With HSE06+BSE, we obtain for orthorhombic Ge2N2O (space group Cmc21, no. 36) a n_BSE(589 nm) of 2.062. As measured, Ge2N2O (phase not stated) has a refractive index of 1.8 (film, GeO2 layer nitrided by long ammonia anneal).
Calculations on trigonal ordered ZnSe0.5Te0.5 (space group P3m1, no. 156) with DFT-LDA yield an effective mass of electrons of 0.07 m₀.
Calculations on tetragonal ordered MgGe0.5Si0.5Sb2 (space group I-4, no. 82) with r2SCAN meta-GGA yield a cell volume per atom of 31 Å³ per atom.
Calculations on rhombohedral Sn4MgSe5 (space group R-3m, no. 166) with PET-OMat-S (machine-learned potential) yield a formation enthalpy of -0.6 eV/atom.
Calculations on Co3MoN4 (space group Pmn21) with GGA-PBEsol yield a density of states within about 0.4 eV of the Fermi energy of 0.617 states/eV per atom.
With HSE06 hybrid DFT, we obtain for monoclinic ordered K0.5Na0.5AgC2N2 (space group P2/m, no. 10) a computed energy band gap of 4.5 eV.
Calculations on monoclinic CdK2Br2Cl2 (space group C2/m, no. 12) with DFT-LDA yield a direction-averaged hole mass mh (harmonic mean) of 0.996 m₀, a Voigt–Reuss–Hill shear modulus of 10.62 GPa, a VRH Young's modulus of 27.51 GPa, a largest normal-mode wavenumber at the simulation cell's Brillouin-zone center of 244.2 cm^-1, a νH of 0.296 and a longitudinal wave velocity of the polycrystalline aggregate of 3.206 km s⁻¹.
Calculations on tetragonal Sn2Ru2LaY (space group P4mm, no. 99) (lattice parameters set to CaLaRu2Sn2 values) with HSE06 hybrid DFT yield a computed energy band gap of 0.0 eV.